Simulation summary

At the MACE-MPA-0 (machine-learned potential) level, Co6Ga3NbTa2 (Immm) shows a compression modulus of 225 GPa.
According to PET-OMAD-S (machine-learned potential), InAl4N3As2 (I-4m2) has a compression modulus of 122 GPa.